First-principles data

the reaction CHCHC* → CHC* + CH* on Si-terminated tetragonal MoSi2(112) by rev-vdW-DF2 (remark: a much lower path may exist) => C···C distance in the TS, breaking bond 2.09 angstrom, ν$_{imag}$ of the transition state (magnitude, slab frozen) 366 cm-1, net QTAIM charge on the adsorbate in the transition state -3.60 e, ΔZPE‡ (forward) -0.10 eV
cyclo[C(CH$_3$)(O)CHCHCHCH](ads) → CH$_3$C(O)CHCHCHCH(ads) on Rh(111) by rev-vdW-DF2 => C···C distance in the TS, breaking bond 2.12 angstrom, ν$_{imag}$ of the transition state (magnitude, slab frozen) 434 cm-1, net QTAIM charge on the adsorbate in the transition state -0.47 e, ΔZPE‡ (forward) -0.07 eV
CCCCO* fragmentation step giving CCC* + CO* on an Ru(10$\bar{1}$1) slab by rev-vdW-DF2 => C···C distance in the TS, breaking bond 1.91 angstrom, ν$_{imag}$ of the transition state (magnitude, slab frozen) 464 cm-1, net QTAIM charge on the adsorbate in the transition state -1.16 e, ΔZPE‡ (forward) -0.05 eV
decomposition of adsorbed CH$_2$C to adsorbed CH$_2$ and adsorbed atomic carbon on Al-terminated RuAl(100) by rev-vdW-DF2 => C···C distance in the TS, breaking bond 2.25 angstrom, ν$_{imag}$ of the transition state (magnitude, slab frozen) 330 cm-1, net QTAIM charge on the adsorbate in the transition state -2.93 e, ΔZPE‡ (forward) -0.09 eV
the reaction CH3CH(CH2)NCHCNCCH2* → CH3CH(CH2)NCHCNC* + CH2* on Ni-terminated δ-Ni2Si(100) (axes b < a < c) by rev-vdW-DF2 => C···C distance in the TS, breaking bond 2.10 angstrom, ν$_{imag}$ of the transition state (magnitude, slab frozen) 259 cm-1, net QTAIM charge on the adsorbate in the transition state -1.98 e, ΔZPE‡ (forward) -0.08 eV
CHCHO* fragmentation step giving HCO* + CH* on an Ir(211) slab by rev-vdW-DF2 => C···C distance in the TS, breaking bond 1.79 angstrom, ν$_{imag}$ of the transition state (magnitude, slab frozen) 506 cm-1, net QTAIM charge on the adsorbate in the transition state -0.60 e, ΔZPE‡ (forward) -0.09 eV
CHCCC* fragmentation step giving CHC* + C2* on an Mo(321) slab by rev-vdW-DF2 => C···C distance in the TS, breaking bond 1.95 angstrom, ν$_{imag}$ of the transition state (magnitude, slab frozen) 229 cm-1, net QTAIM charge on the adsorbate in the transition state -2.61 e, ΔZPE‡ (forward) -0.05 eV
CH$_2$CH* → CH$_2$* + CH* on Si-terminated NiSi$_2$(111) by rev-vdW-DF2 => C···C distance in the TS, breaking bond 2.66 angstrom, ν$_{imag}$ of the transition state (magnitude, slab frozen) 129 cm-1, net QTAIM charge on the adsorbate in the transition state -2.15 e, ΔZPE‡ (forward) -0.10 eV
CH$_3$C(O)$_2$CHC(CH$_3$)O* fragmentation step giving CH$_3$C(CH)O* + CH$_3$C(O)O* on an Co(0001) slab by rev-vdW-DF2 => C···C distance in the TS, breaking bond 1.96 angstrom, ν$_{imag}$ of the transition state (magnitude, slab frozen) 294 cm-1, net QTAIM charge on the adsorbate in the transition state -1.72 e, ΔZPE‡ (forward) -0.05 eV
cyclo[C(C)CCHCHCH]* ⟶ CCHCHCHCC* on Al$_3$Sc(111) with mixed Al/Sc termination by rev-vdW-DF2 => C···C distance in the TS, breaking bond 1.99 angstrom, ν$_{imag}$ of the transition state (magnitude, slab frozen) 179 cm-1, net QTAIM charge on the adsorbate in the transition state -2.91 e, ΔZPE‡ (forward) -0.07 eV
surface reaction CHCCCHC(ad) → CHCC(ad) + CHC(ad) on Si-terminated TiSi$_2$(021) (C49 phase, axis order a < c < b) by rev-vdW-DF2 => C···C distance in the TS, breaking bond 1.84 angstrom, ν$_{imag}$ of the transition state (magnitude, slab frozen) 338 cm-1, net QTAIM charge on the adsorbate in the transition state -3.35 e, ΔZPE‡ (forward) -0.08 eV
reaction star-C4* → CCC* + C* on Al/Ir-terminated IrAl(110), star-C4: three bare carbon atoms around a fourth by rev-vdW-DF2 => C···C distance in the TS, breaking bond 2.22 angstrom, ν$_{imag}$ of the transition state (magnitude, slab frozen) 233 cm-1, net QTAIM charge on the adsorbate in the transition state -2.06 e, ΔZPE‡ (forward) -0.05 eV